We ran r²SCAN+rVV10//rev-vdW-DF2 on CH3CH(CH3)OH adsorbed on Ru(0001) precovered with 2.9 tmm per nm² (1.02 nm² cell, tmm: trimethylenemethane) (remark: the same calculation in rev-vdW-DF2 missed its lab check on clean surfaces; it binds differently on the clean surface) and found that its ΔΔE_ads vs. clean surface (positive = weaker binding) is 0.70 eV.